{"formula": "InO4P", "sg": "Pnma", "xc": "a search for surface states (r2SCAN)", "computed total extent of surface states into the band gap [eV]": 0.96, "computed energy by which filled surface states extend into the bandgap [eV]": 0.46, "computed extension of empty surface states into the gap from the conduction band edge [eV]": 0.50}
{"formula": "double half-Heusler FeNiSb2Ti2", "xc": "r2SCAN", "volumetric mass density [g/cm³]": 7.42, "formation energy with respect to competing phases [meV atom⁻¹]": -71, "cohesive energy of the solid [eV/atom]": 4.54}
{"formula": "ordered Mg0.2Cd0.8O", "sg": "C2/m", "case": "(31-2) face", "xc": "r2SCAN", "valence band maximum below the vacuum level [eV]": 5.01}
{"formula": "O6Ta3Ti", "sg": "R-3", "case": "(10-11) face", "xc": "r2SCAN", "valence band maximum below the vacuum level [eV]": 4.38}
{"formula": "N11Si6Y3", "sg": "P4bm", "xc": "HSE06", "total magnetic moment per atom [μB per atom]": 0.00}
{"formula": "CsSb6Te6Ti9", "sg": "P-31m", "xc": "r2SCAN+rVV10", "volumetric mass density [g/cm³]": 5.38, "formation energy with respect to competing phases [meV atom⁻¹]": 29, "cohesive energy of the solid [eV/atom]": 4.22, "DOS(EF) [per eV per atom]": 0.61}
{"formula": "AlCu2Te3", "sg": "Cmc21", "xc": "PBEsol", "volumetric mass density [g/cm³]": 5.73, "DOS(EF) [per eV per atom]": 0.42}
{"formula": "S2SnZn", "sg": "Pnma", "case": "neutral S vacancy defect", "xc": "HSE06+D3", "change in net spin moment caused by a single vacancy [Bohr magnetons]": 0.00}
{"formula": "GdPS4", "sg": "I41/acd", "xc": "r2SCAN", "remark": "the magnetic order is undecided", "total magnetic moment per atom [μB per atom]": 0.00}
{"formula": "K6Li4Ba5Mg5H30", "sg": "P1", "xc": "r2SCAN+U ΔSCF, scaled to measurement", "estimated position of the lowest-energy 4f–5d absorption of trivalent cerium [eV]": 1.87}
{"formula": "Al2Cu2S3Te", "sg": "C2", "xc": "r2SCAN, without spin-orbit coupling, over all directions", "effective mass of electrons [m0]": 0.30}
{"formula": "AcRhSi3", "sg": "C2/m", "xc": "r2SCAN", "total magnetic moment per atom [μB per atom]": 0.00}
{"formula": "PdPt4Te8", "sg": "P-3m1", "xc": "r2SCAN+rVV10", "volumetric mass density [g/cm³]": 9.78, "cohesive energy of the solid [eV/atom]": 4.13, "DOS(EF) [per eV per atom]": 0.479}
{"formula": "BiCaCu", "sg": "P63/mmc", "case": "(10-13) face", "xc": "r2SCAN+rVV10", "surface formation energy [J/m^2]": 0.84}
{"formula": "CoSiZr", "sg": "Pnma", "case": "(201) face", "xc": "r2SCAN", "surface formation energy [J/m^2]": 2.21}
{"formula": "NaS2Sc", "sg": "R-3m", "xc": "r2SCAN", "computed E_gap [eV]": 2.06}
{"formula": "Na4RuIr3Ge4", "sg": "P-4m2", "xc": "r2SCAN", "bulk elastic modulus [GPa]": 53}
{"formula": "Nb4PbTa", "sg": "Pmmn", "xc": "r2SCAN", "enthalpy of formation [eV/atom]": 0.15}
{"formula": "C8Hf12Sb8Te", "sg": "R-3m", "xc": "r2SCAN", "total magnetic moment per atom [μB per atom]": 0.00}
{"formula": "La2MgO6Sn", "sg": "P21/c", "xc": "r2SCAN", "bulk elastic modulus [GPa]": 148}
{"formula": "Cu3Hf2NaO6", "sg": "C2/m", "xc": "HSE06", "total magnetic moment per atom [μB per atom]": 0.00}
{"formula": "O4ReSr", "sg": "Cmcm", "xc": "r2SCAN", "bulk elastic modulus [GPa]": 113}
{"formula": "BiNbO4", "sg": "Pnna", "xc": "r2SCAN", "enthalpy of formation [eV/atom]": -2.30}
{"formula": "AgO4Rb2Ta", "sg": "P4/mmm", "xc": "r2SCAN", "volume [Å3/atom]": 16.5}
{"formula": "Ba3ClF2Hf3O8Rb", "sg": "P4/nmm", "xc": "r2SCAN", "total magnetic moment per atom [μB per atom]": 0.00}
{"formula": "CeHfO4", "sg": "C2/c", "xc": "r2SCAN", "volumetric mass density [g/cm³]": 8.29, "cohesive energy of the solid [eV/atom]": 7.32}
{"formula": "BiLa2Pb", "sg": "R-3m", "xc": "r2SCAN+rVV10", "volumetric mass density [g/cm³]": 7.98, "formation energy with respect to competing phases [meV atom⁻¹]": 96, "cohesive energy of the solid [eV/atom]": 4.48, "DOS(EF) [per eV per atom]": 0.74}
{"formula": "Mg2Se12Sn5", "sg": "P2/m", "xc": "HSE06", "computed minimum vertical gap between the valence and conduction bands [eV]": 1.18}
{"formula": "AlLaN4Pr2", "sg": "Ima2", "xc": "HSE06", "remark": "4f levels left out", "computed minimum vertical gap between the valence and conduction bands [eV]": 1.75, "computed band-gap energy (incl. SOC) [eV]": 1.67}
{"formula": "HfLu7O24V8", "sg": "Pm", "xc": "r2SCAN", "enthalpy of formation [eV/atom]": -3.25}
{"formula": "KN30W19", "sg": "Amm2", "case": "(100) face", "xc": "r2SCAN", "WF [eV]": 2.19}
{"formula": "Cs3W2Si2N8", "sg": "Pmm2", "case": "(101) surface", "xc": "r2SCAN", "surface formation energy [J/m^2]": 1.05}